DFT results

B3LYP-D4/C-PCM gives the first transition state in the aqueous cleavage of the Si-Si bond of Si(OH)-Si under the dimer of a nine-atom cage cut from Si(100) and capped with H (a cluster model of silicon) by water (3 further explicit waters, in pure water, direct path with no adduct; at this point: Si-O forms, Si-Si breaks and H transfer) a Si–Si distance to the leaving group of 3.223 Å, an imag. freq. (abs. value) of 81 1/cm, a length of the partially formed Si-O bond of 1.733 Å and a bond angle between the attacking and departing groups of 175 °.

transition-state theory with Eckart tunneling on PBE0-D3(BJ)//ωB97X-D3(BJ) predicts that the gas-phase ligand-exchange reaction Al(C$_2$H$_5$)$_3$ + Si$_2$H$_6$ → AlH(C$_2$H$_5$)$_2$ + CH$_3$CH$_2$SiH$_2$SiH$_3$ (remark: not checked against measurements) has a log10 k at 100 °C (high-pressure limit, k in cm³ molecule⁻¹ s⁻¹) of -25.2, a log10 k at 200 °C (high-pressure limit, k in cm³ molecule⁻¹ s⁻¹) of -23.1, a log10 k at 300 °C (high-pressure limit, k in cm³ molecule⁻¹ s⁻¹) of -21.7 and a log10 k at 400 °C (high-pressure limit, k in cm³ molecule⁻¹ s⁻¹) of -20.7.